First-principles data

| crystal | symmetry | case | functional | shortest F–Hf interatomic distance [Å] | F–Hf stretching force constant for the nearest Hf atom [eV/Å²] | distance between F and its 2nd closest neighboring Hf atom [Å] | F–Hf stretching force constant for the 2nd nearest Hf atom [eV/Å²] | F–Hf distance (3rd nearest Hf atom) [Å] | F–Hf stretching force constant for the 3rd nearest Hf atom [eV/Å²] |
|---|---|---|---|---|---|---|---|---|---|
| monoclinic hafnium dioxide | P2<sub>1</sub>/c, #14 | F<sub>O</sub>, +1 charged defect at the triply coordinated oxygen position | r2SCAN | 2.14 | 4.0 | 2.17 | 2.6 | 2.27 | 1.1 |